Calculated properties

| crystal | symmetry | method | remark | result |
|---|---|---|---|---|
| tetragonal Sr2CrO2Cl2 | I4/mmm | r2SCAN | not the ground state; doubtful | harmonic mean of the directional hole effective masses 1.800 m_0 |
| Cs2RbIr3S6 | Cm | r2SCAN | doubtful | harmonic mean of the directional hole effective masses 0.949 m_0 |
| orthorhombic rubidium gold iodide (Rb3AuI2) | Immm | LDA | - | harmonic mean of the directional hole effective masses 3.070 m_0; polycrystalline shear modulus in the Voigt-Reuss-Hill approximation 6.10 GPa; Young's modulus E in the Hill approximation 16.05 GPa; polycrystalline Poisson's ratio ν (Hill average) 0.317; isotropic aggregate V_P 2.219 km/s |
| Al2SeSCl2 | P-1 | revTPSS | - | harmonic mean of the directional hole effective masses 1.841 m_0 |
| BaPO3 | Fm-3m | LDA | - | harmonic mean of the directional hole effective masses 0.778 m_0 |
| Cd2Zr3O8 | C2/m | mBEEF | doubtful | harmonic mean of the directional hole effective masses 1.931 m_0 |
| SrSiAsP | I212121 | HSE06 | - | harmonic mean of the directional hole effective masses 0.343 m_0; alloy formation enthalpy from the I-42d parent compounds SrSiAs2 and SrSiP2 6.290 meV per atom |
| MnRe3Ga4Si4 | I4mm | r2SCAN | doubtful: the gap is so narrow that the bands may be inverted | harmonic mean of the directional hole effective masses 0.288 m_0 |
| rhombohedral cadmium yttrium bismuth oxide (Cd2YBiO6) | R3 | r2SCAN+rVV10 | - | harmonic mean of the directional hole effective masses 3.488 m_0 |
| trigonal TiAs2O6Cl2 | P-3 | SCAN+rVV10 | doubtful | harmonic mean of the directional hole effective masses 3.400 m_0 |
| monoclinic W4S6TeSe | Cm | optPBE-vdW | - | harmonic mean of the directional hole effective masses 0.906 m_0; alloy formation enthalpy from the Pm parent compounds W2S3Se and W2S3Te 0.174 meV per atom |
| trigonal CaBiPO6 | P312 | PBEsol | doubtful | harmonic mean of the directional hole effective masses 3.910 m_0 |
| trigonal sodium lithium lanthanum phosphide (NaLi2LaP2) | P-3m1 | MGGAC | - | harmonic mean of the directional hole effective masses 0.530 m_0 |
| trigonal ZnSiN2 | P3m1 | r2SCAN | - | harmonic mean of the directional hole effective masses 0.743 m_0 |
| HgZn3S3Se | R3m | PBEsol | - | harmonic mean of the directional hole effective masses 0.268 m_0; polycrystalline shear modulus in the Voigt-Reuss-Hill approximation 26.62 GPa; Young's modulus E in the Hill approximation 70.91 GPa; elastic constant C11 113.2 GPa; elastic constant C12 54.01 GPa |
| orthorhombic magnesium mercury oxide (Mg3HgO4) | Cmmm | r2SCAN | doubtful | harmonic mean of the directional hole effective masses 1.120 m_0 |